Simulation summary

formula & space group & functional & remark & result \\
\hline
Pb2BeS3 & Immm & DFT-PBEsol & - & atomic volume 20.9 Å3/atom \\
AuTa4 & I4/m & EAM (force field) & doubtful: it relaxed to a cell whose proportions differ from the given one's by over 8% & incompressibility 166 GPa \\